1. Mg8Sb3AsN2 (Amm2, No. 38): PET-OMAD-S (machine-learned potential) mean atomic volume 18.8 Å^3/atom
2. hafnium ditelluride (HfTe2) (P6_3mc, No. 186), Ta_Hf center, 1-in-8 replacement: mBEEF (remark: doubtful: it includes the strain energy of another functional's geometry) substitution energy 1.97 eV
3. RhCo6Pt (P4/mmm, No. 123), Cu_Pt center, 1-in-4 replacement: PBEsol+DMFT maximum PM-phase persistent d-shell moment 0.840 μ_B, instantaneous d-shell moment (maximum over sites) 1.653 μ_B
4. In5AlAs6 (Pm, No. 6), As_i^{×} center, pure-element reservoirs, 24-atom supercell: r²SCAN energy of formation 2.98 eV
5. Pt5Zn4Ga (P4/mmm), (101) surface, 11.2 Å film: HSE workfunction 4.73 eV
6. Cd4Zn4S3Se5 (P3m1, No. 156): PET-MAD-S 1.6 (machine-learned potential) formation energy per atom -0.82 eV per atom
7. NbMoCN (P-6m2, No. 187), Nb_Mo^{×} center, pure-element reservoirs, 32-atom supercell: r²SCAN energy of formation -0.91 eV
8. MgHf4Zr5 (P4/mmm): MACE-MPA-0 (machine-learned potential) incompressibility 78 GPa
9. K2PdCdHgCl8 (Cm): r²SCAN (remark: doubtful) electron band mass 2.71 m₀
10. barium disulfide (BaS2) (C2/c, No. 15), (010) facet, film thickness 4.7 Å: GGA-PBEsol electron affinity χ 3.31 eV
11. M-type gadolinium tantalate (C2/c, No. 15): PBEsol+SOC calculated largest energy gap near the Fermi level 3.291 eV, calculated energy gap between occupied and unoccupied states 3.291 eV
12. rock salt potassium bromide (Fm-3m, No. 225), (001) facet, film thickness 16.4 Å: GGA-PBEsol E_vac − E_VBM 6.01 eV [experiment: KBr (Fm-3m): ionisation energy 8.37 eV (photoelectric threshold)]